First-principles data

SnVPt2Se8 [P2/m] / r²SCAN+rVV10 / DOS near E_F (about ±0.4 eV) 0.290 states/eV per atom / spin polarization around the Fermi energy 43.06 % / G_VRH 22.35 GPa / polycrystalline Young's modulus (Hill) 57.18 GPa / largest on-site spin moment 1.617 Bohr magnetons / ν_VRH 0.279
hexagonal Sc₃As₂Se [P6₃/mmc] / vdW-DF-cx / DOS near E_F (about ±0.4 eV) 0.324 states/eV per atom
tetragonal RhZnTi₄ [P4/nmm], P = 8 GPa / BLYP / DOS near E_F (about ±0.4 eV) 0.755 states/eV per atom
orthorhombic Pt₄Ru₄Mo₄W₃Ta [Immm], biaxially strained by -3% in the (001) plane / r2SCAN meta-GGA / DOS near E_F (about ±0.4 eV) 0.629 states/eV per atom / mean in-plane stress (negative in compression) -16.97 GPa
tetragonal Fe₃B (triiron boride) [I4̄2m], +3% (001) biaxial strain, out-of-plane dimension fixed / HSE06 hybrid DFT / DOS near E_F (about ±0.4 eV) 0.312 states/eV per atom / spin polarization around the Fermi energy -37.22 % / largest on-site spin moment 2.980 Bohr magnetons
orthorhombic AlPtO₄ [Pmmm] / OFR2 / DOS near E_F (about ±0.4 eV) 0.513 states/eV per atom
Sc2CrNi9 [P4/mmm], +1% uniaxial strain along [001] / BEEF-vdW / DOS near E_F (about ±0.4 eV) 1.012 states/eV per atom / spin polarization around the Fermi energy 33.26 % / largest on-site spin moment 1.739 Bohr magnetons / ΔE vs. the undeformed cell 0.538 meV/atom / tension-positive uniaxial stress 1.427 GPa
orthorhombic Mn₂N (dimanganese nitride) [Pbcn], treated as non-magnetic / r2SCAN meta-GGA / DOS near E_F (about ±0.4 eV) 1.300 states/eV per atom / energy relative to the FM-initialized state 608.7 meV per Mn atom